Calculated properties

crystal	space group	method	remark	result
AsGePZn	Cc, no. 9	WC	-	atomic volume 21 Å3/atom
Al₄As₂GaSb₃	I4̄m2, no. 119	PBEsol	doubtful	direction-averaged optical dielectric constant 12.85; long-wavelength refractive index n_∞ averaged over polarisation directions 3.584
YAuCuSi2	I-4m2	r2SCAN	-	N(E) within ~0.2 eV of E_F 0.197 states/eV per atom; isotropically averaged Drude plasma energy 4.652 eV; in-plane Drude plasma frequency 4.811 eV; Drude plasma energy ħω_p along the c axis 4.316 eV; direction-averaged ρλ 19.74 10⁻¹⁶ Ω m²; in-plane ρλ product 19.63 10⁻¹⁶ Ω m²
Au₂Nb₂V	I4/mmm, no. 139	PBEsol	-	electrical resistivity at 300 K 37 uOhm cm
N₂STi₂	I4/mmm, no. 139	HSE06	-	calculated energy band gap 1.2 eV
InNb₃Zn₂	P4/mmm, no. 123	r2SCAN	-	formation energy per atom -0.1 eV/atom
C₃Ta₂Ti	Immm, no. 71	rSCAN	doubtful: it includes the strain energy of another functional's geometry	formation energy per atom -0.9 eV/atom
LiN₉Na₂	C2/m, no. 12	PBEsol	-	atomic volume 13 Å3/atom